Computed values

r2SCAN+rVV10 gives one NH3 molecule in low-density amorphous SiO2 network (at the TS, bottleneck of one cell, ring = 9 Si + 9 O, d(bottleneck center–nearest atom) = 2.8 Å in the unperturbed host, guest–host d_min = 2.33 Å for H···O) (remark: the glass is a bond-switching model; one of the path's saddles is unconfirmed, so the barrier may be too low; a lower path may be missing; the top is approximate, as no saddle converged) a 7th highest harmonic normal-mode frequency of the gas species with the glass network fixed of 280 cm-1, a 8th highest harmonic normal-mode frequency of the gas species with the glass network fixed of 230 cm-1, a 9th highest harmonic normal-mode frequency of the gas species with the glass network fixed of 170 cm-1, a 10th highest harmonic normal-mode frequency of the gas species with the glass network fixed of 150 cm-1 and a 11th highest harmonic normal-mode frequency of the gas species with the glass network fixed of 120 cm-1.
r2SCAN+rVV10 predicts that one N2 molecule in porous organosilicate glass (SiCOH) with a CH3:Si ratio of 2:3 (Si27C18O45H54 model) (at the saddle point of the hop through one cell's limiting aperture, centered 2.82 Å from the closest atom of the undeformed glass, nearest contact N–H 2.87 Å) (remark: the glass is a bond-switching model; a lower path may be missing; the top is approximate, as no saddle converged) has a rigid-host harmonic ω_max of the guest of 2500 cm-1, a harmonic wavenumber ν̃ of the 2nd highest guest mode in a rigid glass matrix of 80 cm-1, an ω_harm of the guest (3rd highest mode, fixed host) of 60 cm-1 and a 4th highest harmonic normal-mode frequency of the gas species with the glass network fixed of 40 cm-1.
r2SCAN+rVV10 predicts that one HF molecule in a-SiO2 with OH:Si = 1:6 (Si36O75H6 cell) (static structure, most stable location in one simulation box, center-to-nearest-atom distance in undisturbed glass: 1.65 Å, shortest contact: H···O 1.55 Å) (remark: the glass is a bond-switching model) has a rigid-host harmonic ω_max of the guest of 3130 cm-1, a harmonic wavenumber ν̃ of the 2nd highest guest mode in a rigid glass matrix of 950 cm-1, an ω_harm of the guest (3rd highest mode, fixed host) of 820 cm-1, a 4th highest harmonic normal-mode frequency of the gas species with the glass network fixed of 240 cm-1, a 5th highest harmonic normal-mode frequency of the gas species with the glass network fixed of 190 cm-1 and a 6th highest harmonic normal-mode frequency of the gas species with the glass network fixed of 100 cm-1.
r2SCAN+rVV10 predicts that one CO2 molecule in amorphous organosilica (SiCOH) with a quarter of its siloxane linkages replaced by Si-CH2-Si (represented by Si32C16O48H32) (static structure, most stable location in one simulation box, center-to-nearest-atom distance in undisturbed glass: 2.9 Å, shortest contact: O···H 2.66 Å) (remark: the glass is a bond-switching model) has a 7th highest harmonic normal-mode frequency of the gas species with the glass network fixed of 50 cm-1 and a 8th highest harmonic normal-mode frequency of the gas species with the glass network fixed of 50 cm-1.